Simulation summary

| crystal | space group | case | theory | remark | γ_surf [J/m2] |
|---|---|---|---|---|---|
| Ti2TaZn6 | P6/mmm | (10-10) surface, 12.6 Å film | HSE06 hybrid DFT | doubtful: it includes the strain energy of another functional's geometry | 1.7 |
| trigonal RbGeSbBr6(11-20) | P312, trigonal | 7.2 Å film | HSE06 hybrid DFT | doubtful: it includes the strain energy of another functional's geometry | 0.0 |
| Rh3Ni | Pm-3m | (111) surface, 8.6 Å film | HSE06 hybrid DFT | doubtful: it includes the strain energy of another functional's geometry | 1.8 |
| tetragonal YHfCu4(110) | P4/mmm, tetragonal | 9.4 Å film | SG4 | doubtful: it includes the strain energy of another functional's geometry | 1.4 |
| TaMn2Ge | Fm-3m | (110) surface, 4.2 Å film | r2SCAN meta-GGA | - | 1.7 |
| orthorhombic YbBr2(001) | Pbcn, orthorhombic | 10.8 Å film | HSE06 hybrid DFT | - | 0.3 |
| monoclinic Pt5Ge(110) | C2/m, monoclinic | 8.9 Å film | DFT (PBEsol) | - | 1.7 |
| monoclinic AuAg4In(100) | C2/m, monoclinic | 4.3 Å film | HSE06 hybrid DFT | doubtful: it includes the strain energy of another functional's geometry | 0.9 |
| VRh3 | P63/mmc | (0001) surface, 6.4 Å film | PET-OMat-S (machine-learned potential) | - | 2.2 |
| monoclinic LuHOSe(100) | P21/m, monoclinic | 10.1 Å film | MACE-MPA-0 (machine-learned potential) | - | 0.5 |
| CoGa2Al6 | P-62m | (10-10) surface, 11.8 Å film | DFT-LDA | doubtful: it includes the strain energy of another functional's geometry | 1.1 |
| Co2AlSi | P4/mmm | (110) surface, 11.4 Å film | r2SCAN meta-GGA | - | 2.1 |
| Au3Ag6In2 | C2/m | (001) surface, 10.1 Å film | r2SCAN meta-GGA | - | 0.9 |
| LiNbO2 | R3m | (11-20) surface, 7.2 Å film | r2SCAN meta-GGA | - | 2.4 |
| orthorhombic Y2S2Se(010) | Immm, orthorhombic | 10.7 Å film | DFT-LDA | - | 0.6 |
| orthorhombic MgZn2Te3(010) | Cmc21, orthorhombic | 11.4 Å film | DFT (PBEsol) | - | 0.3 |
| monoclinic CuMnBiSe3(010) | P21/m, monoclinic | 7.8 Å film | r2SCAN meta-GGA | not the ground state | 0.2 |
| orthorhombic Ti5Ge(100) | Cmmm, orthorhombic | 7.8 Å film | DFT-LDA | doubtful: it includes the strain energy of another functional's geometry | 2.0 |
| tetragonal MoIr3Al2(110) | P4/mmm, tetragonal | 4.1 Å film | DFT-LDA | doubtful: it includes the strain energy of another functional's geometry | 3.0 |
| trigonal ZnHfN2(11-20) | P3m1, trigonal | 6.5 Å film | r2SCAN meta-GGA | - | 1.6 |
| Li4SSe | P4/mmm | (101) surface, 13.4 Å film | PET-OMat-S+D3(BJ) (machine-learned potential) | - | 0.6 |
| tetragonal Sc5MnCu4(110) | P4/mmm, tetragonal | 9.0 Å film | DFT (PBEsol) | - | 1.4 |
| PdPtGe | P3m1 | (11-20) surface, 4.1 Å film | DFT (PBEsol) | - | 1.5 |
| rhombohedral LiCrSe2(11-20) | R-3m, rhombohedral | 14.6 Å film | PBEsol+U | doubtful: it includes the strain energy of another functional's geometry | 0.9 |